First-principles data

CuGe₂Te₄ [P-42m] by r2SCAN+rVV10 => field gradient Vzz (Cu) -0.68 ×10²¹ V/m², field gradient's asymmetry (Cu) 0.00, quadrupole coupling size (Cu) 3.62 MHz, highest NQR line (Cu) 1.81 MHz, field gradient Vzz (Ge) -0.56 ×10²¹ V/m², field gradient's asymmetry (Ge) 0.30
Lu₂FeGa₈ [P4/mmm] by r2SCAN => field gradient Vzz (Lu) -1.59 ×10²¹ V/m², field gradient's asymmetry (Lu) 0.00, quadrupole coupling size (Lu) 134 MHz, highest NQR line (Lu) 28.7 MHz, field gradient Vzz (Fe) 1.39 ×10²¹ V/m², field gradient's asymmetry (Fe) 0.00
CrSiTe₃ [R-3] by r2SCAN+rVV10 => field gradient Vzz (Cr) -0.006 ×10²¹ V/m², field gradient's asymmetry (Cr) 0.00, quadrupole coupling size (Cr) 0.022 MHz, highest NQR line (Cr) 0.011 MHz, field gradient Vzz (Si) -3.07 ×10²¹ V/m², field gradient's asymmetry (Si) 0.00
FeRu [P4/mmm] by r2SCAN => field gradient Vzz (Fe) -0.18 ×10²¹ V/m², field gradient's asymmetry (Fe) 0.00, field gradient Vzz (Ru) 3.36 ×10²¹ V/m², field gradient's asymmetry (Ru) 0.00, quadrupole coupling size (Ru) 37.3 MHz, highest NQR line (Ru) 11.2 MHz
Cm3AsS5Cl2 [Cc] by r2SCAN => field gradient Vzz (As) -16.7 ×10²¹ V/m², field gradient's asymmetry (As) 0.06, quadrupole coupling size (As) 125 MHz, highest NQR line (As) 62.7 MHz
K₃MnRe₂O₉ [P-3m1] by r2SCAN+U => field gradient Vzz (Mn) -1.30 ×10²¹ V/m², field gradient's asymmetry (Mn) 0.00, quadrupole coupling size (Mn) 10.4 MHz, highest NQR line (Mn) 3.11 MHz, field gradient Vzz (Re) 0.41 ×10²¹ V/m², field gradient's asymmetry (Re) 0.00
Na₅MoO₅ [C2/m] by r2SCAN+U => field gradient Vzz (Mo) 15.3 ×10²¹ V/m², field gradient's asymmetry (Mo) 0.34, quadrupole coupling size (Mo) 8.14 MHz, highest NQR line (Mo) 2.39 MHz
YHfP₂ [R-3m] by r2SCAN => field gradient Vzz (P) -0.29 ×10²¹ V/m², field gradient's asymmetry (P) 0.00